Calculated properties

* triclinic ordered Mg$_{0.5}$Hg$_{0.5}$Se in P1, No. 1: r2SCAN+rVV10 average second-order on-site IFC of Mg atoms 86 N/m, average second-order on-site IFC of Hg atoms 78 N/m, average second-order on-site IFC of Se atoms 106 N/m
* monoclinic SrAg$_2$SnF$_8$ in P2/m, No. 10: r²SCAN average second-order on-site IFC of Ag atoms 57 N/m, average second-order on-site IFC of Sr atoms 102 N/m, average second-order on-site IFC of Sn atoms 519 N/m, average second-order on-site IFC of F atoms 108 N/m